[r2SCAN (CP2K, relaxed, arrangements: 2, cutoff ry: 1600, force limit: 0.025)] Si migration along the Si⁰-Si³⁺-O path at the Si(001)/SiO2 interface under +3.2% strain (model A, entry 1, Si-Si bond length 2.39 Å, Si-O-Si bond angle 118°): energy difference for the hop (final minus initial) = 1.57 eV
[HSE06 (VASP, unrelaxed)] S_Si at the a-Ti0.50(Si,Ge)0.50/Si0.5Ge0.5 interface (wide sample 3, layer 5, site 3, nearest neighbors: 1 Ge, 3 Si): bulk-to-site segregation energy = -0.77 eV, electron barrier height shift = -0.797 eV